formula, space group, functional, calculated E_g^dir [eV]
As4S5, "P21/m, No. 11", HSE06, 2.79